Simulation summary

| formula | symmetry | case | method | remark | top zone-centre optical mode [cm⁻¹] |
|---|---|---|---|---|---|
| V3SnC2Ge2 | Pmm2 | - | r2SCAN | doubtful; without LO-TO splitting | 658 |
| Sn8Cu2AuIn | I4/mmm | - | r2SCAN | without LO-TO splitting | 151 |
| PbMg2I6 | C2/m | - | rVV10 | without LO-TO splitting | 220 |
| HfAuCu4 | F-43m | -1% biaxial strain in the (001) plane | HSE06 | without LO-TO splitting | 333 |